Simulation summary

Ge3SeS2 (Pnma) by r²SCAN+rVV10 => volume 22.1 Å³ per atom
NaCo3Ge4 (R-3m) by r²SCAN => volume 16.1 Å³ per atom
BaY2O4 (Pmmn) by r²SCAN+rVV10 => volume 18.0 Å³ per atom
CuTaO3 (P2_1/c), no spin by r²SCAN+U+rVV10 => volume 12.0 Å³ per atom
SrPtO3 (Pbca) by r²SCAN => volume 14.0 Å³ per atom
K7LaIrTa7O24 (F222) by r²SCAN => volume 12.7 Å³ per atom
Al2W3N6 (P6_322) by r²SCAN => volume 9.7 Å³ per atom
NaLa2Zr2Ta3S10 (Cm) by r²SCAN => volume 20.7 Å³ per atom
InAlOTe2 (Cm) by r²SCAN+rVV10 => volume 29.5 Å³ per atom
Tb2SiO5 (P21/c) by HSE => volume 12.6 Å³ per atom
Mg2Al2S5 (P-3m1) by r²SCAN+rVV10 => volume 19.9 Å³ per atom
K2Pt2In (C2/c) by r²SCAN+rVV10 => volume 26.3 Å³ per atom
Hf6N7 (P-3m1) by r²SCAN => volume 11.6 Å³ per atom
SmBN2 (R-3c) by r²SCAN => volume 11.8 Å³ per atom
Ba4ZnNi2O9 (P321) by r²SCAN+U => volume 14.3 Å³ per atom
K2CdOsO6 (Fm-3m) by r²SCAN => volume 13.9 Å³ per atom